Calculated properties

1. reaction MoH2Cp2* + O* → MoH2(Cp)* + cyclo[CH(O)CHCHCHCH]* on Mo(110) precovered with 11.4 O per nm², slab area 1.75 × 10⁻¹⁴ cm² per cell: optB88-vdW//rev-vdW-DF2 (remark: the same calculation in rev-vdW-DF2 missed its lab check on clean surfaces' barriers; the layer rearranges into a lower form than its reference; the layer has a lower arrangement that the search missed; the barrier may be far too high, as the path may not begin at the reactant's lowest pose; the barrier may be too low, as DFT didn't follow the whole path; DFT didn't follow the whole path) energy barrier measured from the isolated adsorbed reactants 1.52 eV
2. reaction Ru(EtCp)* + H* → Ru* + EtCpH* on Ru(10-15), EtCpH: 1-ethylcyclopentadiene: RPBE//rev-vdW-DF2 (remark: the saddle is only one stage's, and another may be higher; DFT didn't follow the whole path) energy barrier measured from the isolated adsorbed reactants 1.79 eV
3. the reaction Al(CH3)3Cl* + RhCl2* → Al(CH3)2Cl* + Rh(CH3)Cl2* on Rh(111): rev-vdW-DF2 (remark: this method missed its lab check; a pose with a barely broken bond is lower; only an estimate, as no saddle converged; further bonds break past the saddle) energy barrier measured from the isolated adsorbed reactants 0.16 eV
4. the reaction H2* + F* → HF* + H* on W(110): RPBE//rev-vdW-DF2 energy barrier measured from the isolated adsorbed reactants 0.77 eV